{"formula": "A15 Mo3Ge", "case": "zinc atom occupying a germanium lattice site (Zn(Ge)), 1/8 substitution", "xc": "r2SCAN-L", "remark": "doubtful: it includes the strain energy of another functional's geometry", "ΔE_sub [eV]": 0.23}
{"formula": "Ge2As2Te5", "sg": "P-3m1", "case": "antimony atom occupying a germanium lattice site (Sb(Ge)), 1/8 substitution", "xc": "MS0", "remark": "doubtful: it includes the strain energy of another functional's geometry", "ΔE_sub [eV]": 0.46}
{"formula": "MgS2O7 (magnesium pyrosulfate)", "sg": "P-1", "case": "tellurium atom occupying a sulfur lattice site (Te(S)) (4-fold site), 1/8 substitution", "xc": "DFT-r2SCAN", "ΔE_sub [eV]": 3.35}
{"formula": "La3CSb", "sg": "Pm-3m", "case": "strontium atom occupying a lanthanum lattice site (Sr(La)), 1/24 substitution", "xc": "r2SCAN+SOC", "ΔE_sub [eV]": 0.42}
{"formula": "Cu3PSe4 (copper selenophosphate)", "sg": "Pmn21", "case": "silver atom occupying a copper lattice site (Ag(Cu)) (site 1 of 2), 1/12 substitution", "xc": "DFT (LDA)", "remark": "doubtful: it includes the strain energy of another functional's geometry", "ΔE_sub [eV]": 0.30}
{"formula": "LaAg8Cu4", "sg": "C2/m", "case": "palladium atom occupying a silver lattice site (Pd(Ag)) (14-fold site), 1/16 substitution", "xc": "DFT-PBEsol", "ΔE_sub [eV]": -0.55}
{"formula": "AlB2-type MgB2", "sg": "P6/mmm", "case": "Lu substituting for Mg, 1 in 24", "xc": "MS-B86bl", "remark": "doubtful: it includes the strain energy of another functional's geometry", "ΔE_sub [eV]": -1.52}
{"formula": "CaBiO2I", "sg": "I4mm", "case": "indium atom occupying a calcium lattice site (In(Ca)), 1/5 substitution", "xc": "DFT-HSE06", "remark": "doubtful: it includes the strain energy of another functional's geometry", "ΔE_sub [eV]": 4.51}
{"formula": "GaS (gallium(II) sulfide)", "sg": "R-3m", "case": "cadmium atom occupying a gallium lattice site (Cd(Ga)), 1/14 substitution", "xc": "HSE06+D3(BJ)", "remark": "doubtful: it includes the strain energy of another functional's geometry", "ΔE_sub [eV]": 1.63}
{"formula": "Ag2ZnSiS4", "sg": "Pc", "case": "copper atom occupying a zinc lattice site (Cu(Zn)), 1/4 substitution", "xc": "r2SCAN+D3(BJ)", "remark": "doubtful: it includes the strain energy of another functional's geometry", "ΔE_sub [eV]": 1.70}
{"formula": "NaAg2TlSe2", "sg": "P-3m1", "case": "arsenic atom occupying a selenium lattice site (As(Se)), 1/18 substitution", "xc": "r2SCAN+D4+SOC", "remark": "doubtful: it includes the strain energy of another functional's geometry", "ΔE_sub [eV]": 1.37}
{"formula": "B2 TiCo", "sg": "Pm-3m", "case": "bismuth atom occupying a titanium lattice site (Bi(Ti)), 1/16 substitution", "xc": "DFT-PBEsol", "ΔE_sub [eV]": 1.78}
{"formula": "Hf5In2", "sg": "P-1", "case": "zinc atom occupying an indium lattice site (Zn(In)), 1/8 substitution", "xc": "MACE-MPA-0 (machine-learned potential)", "ΔE_sub [eV]": 0.18}
{"formula": "2H-NbSe2", "sg": "P63/mmc", "case": "P substituting for Se, 1 in 36", "xc": "rVV10", "ΔE_sub [eV]": 0.78}
{"formula": "NbAu2", "sg": "P6/mmm", "case": "indium atom occupying a niobium lattice site (In(Nb)), 1/9 substitution", "xc": "DFT-r2SCAN", "remark": "doubtful", "ΔE_sub [eV]": 0.99}
{"formula": "PbO2 (lead dioxide)", "sg": "Pnnm", "case": "sulfur atom occupying an oxygen lattice site (S(O)), 1/16 substitution", "xc": "DFT-HSE06", "ΔE_sub [eV]": 2.27}
{"formula": "La3IrO7", "sg": "Cmcm", "case": "platinum atom occupying an iridium lattice site (Pt(Ir)), 1/4 substitution", "xc": "SevenNet-0 (machine-learned potential)", "ΔE_sub [eV]": 0.66}
{"formula": "MgV2O6 (magnesium metavanadate)", "sg": "C2/m", "case": "phosphorus atom occupying an oxygen lattice site (P(O)) (5-fold site), 1/36 substitution", "xc": "DFT-HSE06", "remark": "doubtful: it includes the strain energy of another functional's geometry", "ΔE_sub [eV]": 4.75}
{"formula": "NiAu2", "sg": "I4/mmm", "case": "palladium atom occupying a gold lattice site (Pd(Au)), 1/18 substitution", "xc": "N12", "remark": "doubtful: it includes the strain energy of another functional's geometry", "ΔE_sub [eV]": -0.02}
{"formula": "CaSb2 (calcium diantimonide)", "sg": "Fddd", "case": "arsenic atom occupying an antimony lattice site (As(Sb)) (next to 4 Ca and 8 Sb), 1/16 substitution", "xc": "MACE-MPA-0 (machine-learned potential)", "ΔE_sub [eV]": -0.06}
{"formula": "Ta5B2Si", "sg": "Fmmm", "case": "germanium atom occupying a silicon lattice site (Ge(Si)), 1/4 substitution", "xc": "DFT-r2SCAN", "ΔE_sub [eV]": 0.63}
{"formula": "AuCr4GaS8", "sg": "F-43m", "case": "Co substituting for Au, 1 in 4", "xc": "DFT-PBEsol", "remark": "not the ground state", "ΔE_sub [eV]": 0.00}
{"formula": "MgCd2Hg2S5", "sg": "I-4m2", "case": "Al substituting for Mg, 1 in 5", "xc": "DFT (LDA)", "remark": "doubtful: it includes the strain energy of another functional's geometry", "ΔE_sub [eV]": 1.11}
{"formula": "BaAg2Sn2", "sg": "I4/mmm", "case": "lanthanum atom occupying a barium lattice site (La(Ba)), 1/5 substitution", "xc": "DFT-HSE06", "ΔE_sub [eV]": -0.25}